1. La6ScGe2S14 (P3): r2SCAN meta-GGA density of states at the Fermi level 0.19 per eV per atom